DFT results

rev-vdW-DF2//r²SCAN+rVV10 gives the etch step (*Si)2(*SiH)SiF + HF(g) + H2O(g) → (*Si)2SiF2 + *SiH2 + H2O(g) (HF breaking the Si-Si dimer bond, with H2O as the proton's relay; biaxially strained by -2%) on Si(100)-2×1 with the dangling bond of every dimer atom saturated by one H (1.14 nm² cell) (remark: not checked against measurements) an E_coads (both molecules before reaction, negative when bound) of -0.76 eV, an E_rxn (non-interacting products minus non-interacting reactants) of -1.34 eV, an E(adsorbed products) − E(separated reactants) of -1.54 eV and an energy required to desorb the volatile reaction product of 0.20 eV.
PBEsol + Landauer transport predicts that the Rh/Si/Rh sandwich with fcc (111) leads and an Si coverage of 7.1 atoms/nm² (listed from the bottom up, close-packed rows parallel, the two leads aligned) (remark: the same calculation in r2SCAN missed its lab check on sharp joins of pure metals; an idealized interface) has an ASR (area-specific resistance) of 0.492 fΩ m², an average reflection probability R of 51.6 % and a G/A (Landauer) of 1.049 ×10¹⁵ S/m².
LAK with a full core hole on r²SCAN geometries gives an O atom (neighbours Zn at 1.99 Å (which has 3 O), Zn at 2.05 Å (3 O), In at 2.16 Å (5 O), In at 2.17 Å (5 O); 2.8 Å from the defect) at an O vacancy (charge 0; the missing O was bonded to 1 In and 3 Zn; nearest metals Zn at 1.6 Å, In at 1.6 Å, Zn at 2.3 Å, Zn at 3.0 Å and Zn at 3.1 Å) in InGaZnO4 (amorphous, low density, 4.75 g/cm³) (remark: such values missed their lab check; a learned potential made the glass; includes a lasting rearrangement of the glass) a shift in the O K-edge absorption threshold with respect to the same atom without the defect of 0.22 eV and an O K-edge XAS centroid shift vs. the same atom in the defect-free structure of 0.15 eV.
RPBE ΔSCF on r²SCAN+rVV10 geometries predicts that an N atom (bonded to 2 C and Ta, and to Si of the surface) of intact adsorbed Ta(NMe2)5 on pristine CoSi2(111) terminated by a complete Si–Co–Si triple layer (coverage 0.91 per nm²) (remark: not checked against measurements; at best metastable, as a reacted form is lower) has a core-level N 1s binding-energy shift (relative to N bonded to 2 C and Ta in gaseous Ta(NMe2)5, 1.45, 1.45 and 2.04 Å from its heavy neighbours, after adding the adsorbate-free surface's work function) of 1.29 eV.